According to r2SCAN meta-GGA, the 12 In atoms in amorphous In-Ga oxide (In:Ga = 1:5) (defect-free, quenched sample 7) (remark: such values missed their lab check, which had only other elements; a learned potential made the glass) has a mean size of the quadrupole coupling C_Q of ¹¹⁵In (over all) of 209 MHz, a mean size of the quadrupole coupling C_Q of ¹¹⁵In (over the 4 bonded to 5 O) of 199 MHz and a mean size of the quadrupole coupling C_Q of ¹¹⁵In (over the 6 bonded to 6 O) of 180 MHz.
At the HSE06 on r²SCAN geometries level, the 12 In atoms in In-Zn-O in the amorphous phase (In:Zn at. ratio 1:5) (pristine structure from quench run 6) (remark: such values missed their lab check, which had only other elements; a learned potential made the glass) shows a mean size of the quadrupole coupling C_Q of ¹¹⁵In (over all) of 205 MHz, a mean size of the quadrupole coupling C_Q of ¹¹⁵In (over the 5 bonded to 5 O) of 196 MHz and a mean size of the quadrupole coupling C_Q of ¹¹⁵In (over the 6 bonded to 6 O) of 203 MHz.